Computed values

Q: What does r2SCAN+SOC give for the Mo1 Pd12 (001) surface in Im-3, No. 204 (thickness t = 3.7 Å) (remark: doubtful: it includes the strain energy of another functional's geometry)?
A: The surface energy γ is 1.88 J m-2.

Task: estimate the r2SCAN result for the Pt2 Rh5 (001) surface in I4/mmm, No. 139 (thickness t = 13.4 Å).
Answer: surface energy γ 1.83 J m-2

Task: estimate the r2SCAN result for the Mo1 Ti5 (110) surface in P-1, No. 2 (thickness t = 7.9 Å).
Answer: surface energy γ 2.39 J m-2

Q: What does PET-OMAD-S+D3(BJ) (machine-learned potential) give for the Ag1 Lu1 Te2 (100) surface in P-421m, No. 113 (thickness t = 6.9 Å)?
A: The surface energy γ is 0.79 J m-2.

Task: estimate the r2SCAN+SOC result for the (100) surface of Zr6MoAg in C2/m (9.3 Å film) (remark: doubtful: it includes the strain energy of another functional's geometry).
Answer: surface energy γ 1.60 J m-2

Q: What does PBEsol give for the Cu6 In1 Sn1 (11-20) surface in P-6m2, No. 187 (thickness t = 8.1 Å)?
A: The surface energy γ is 1.23 J m-2.

Task: estimate the vdW-DF-C09 result for the Co2 Mn1 Ta1 (110) surface in Fm-3m, No. 225 (thickness t = 8.3 Å) (remark: doubtful: it includes the strain energy of another functional's geometry).
Answer: surface energy γ 3.02 J m-2

Task: estimate the TM result for the (101) surface of Mg4NiCu in P4/mcc (6.0 Å film) (remark: doubtful: it includes the strain energy of another functional's geometry).
Answer: surface energy γ 1.27 J m-2

Q: What does HSE06 give for the (11-20) surface of Sc4GaC2Sb in P-6m2 (5.0 Å film) (remark: doubtful: it includes the strain energy of another functional's geometry)?
A: The surface energy γ is 1.58 J m-2.

Q: What does r2SCAN give for the (100) surface of SrLaNiO4 in I4mm (3.8 Å film)?
A: The surface energy γ is 1.04 J m-2.

Q: What does PET-OMat-S (machine-learned potential) give for the fergusonite YTaO4 (110) surface in C2/c, No. 15 (thickness t = 4.7 Å)?
A: The surface energy γ is 0.93 J m-2.

Q: What does r2SCAN give for the Ca2 Rh1 Zn3 (10-10) surface in P63/mmc, No. 194 (thickness t = 4.6 Å)?
A: The surface energy γ is 0.80 J m-2.

Q: What does MACE-MPA-0 (machine-learned potential) give for the Ga2 Sr1 Zn1 (001) surface in Cmcm, No. 63 (thickness t = 6.7 Å)?
A: The surface energy γ is 0.45 J m-2.

Task: estimate the rVV10 result for the C2 Mo1 U1 (001) surface in Pnma, No. 62 (thickness t = 11.0 Å) (remark: doubtful: it includes the strain energy of another functional's geometry).
Answer: surface energy γ 3.17 J m-2

Task: estimate the PBEsol result for the C3 Hf2 Nb1 (001) surface in I4/mmm, No. 139 (thickness t = 6.8 Å).
Answer: surface energy γ 1.93 J m-2

Q: What does PBEsol give for the (001) surface of RaAg2SiSe4 in I222 (8.4 Å film)?
A: The surface energy γ is 0.29 J m-2.